Simulation summary

Langmuir–Hinshelwood step AlI(a) + H(a) → Al(a) + HI(a) on the (321) face of Mo by RPBE//rev-vdW-DF2 (remark: no saddle, and the path may rise further; the top lies below the separated reactants or products) -> E_a along the proposed path (from separately adsorbed reactants) 1.88 eV